{"formula": "germanium carbide", "sg": "P-6m2", "case": "under biaxial strain of -3% in the (0001) plane", "xc": "DFT (r2SCAN)", "strain normal to the (0001) plane [%]": 0.533}
{"formula": "Tl2ZrF6", "sg": "P-3m1", "case": "under biaxial strain of +1% in the (0001) plane", "xc": "DFT (r2SCAN)", "strain normal to the (0001) plane [%]": -1.004}
{"formula": "bismuth oxysulphide", "sg": "P-3m1", "case": "under biaxial strain of -2% in the (0001) plane", "xc": "hybrid DFT (HSE06)", "strain normal to the (0001) plane [%]": 2.015}
{"formula": "ordered In0.2Al0.8P", "sg": "R3m", "case": "under biaxial strain of +1% in the (0001) plane", "xc": "DFT (r2SCAN)", "strain normal to the (0001) plane [%]": -0.507}
{"formula": "B5P3Sb2", "sg": "R3m", "case": "under biaxial strain of +2% in the (0001) plane", "xc": "DFT (r2SCAN)", "strain normal to the (0001) plane [%]": -0.429}
{"formula": "ordered Mg0.5Zn0.5O", "sg": "R3m", "case": "under biaxial strain of -1% in the (0001) plane", "xc": "DFT (PBEsol)", "strain normal to the (0001) plane [%]": 0.755}
{"formula": "HfTi3Si2C6", "sg": "P3m1", "case": "under biaxial strain of -0.75% in the (0001) plane", "xc": "DFT (r2SCAN)", "strain normal to the (0001) plane [%]": 0.543}
{"formula": "NiCu2In4", "sg": "R-3m", "case": "+2% biaxial strain in the (0001) plane", "xc": "DFT (r2SCAN)", "strain normal to the (0001) plane [%]": -2.246}